Simulation summary

Calculations on the band of the bend of OH bonded to Hf and Si (one mode per cell) at the reacting site after the step O-HfCl3* + MeOH → O-HfCl2(OMe)* + HCl (earlier: HfCl4 binds at O-H and loses Cl as HCl) on SiO₂(101) (α-cristobalite, 4.9 single silanols/nm²) (lateral cell size 1.6 nm²) with PBEsol (remark: such values missed their lab check in r2SCAN+rVV10; the product may have lower forms) yield a harm. freq. of 1030 1/cm.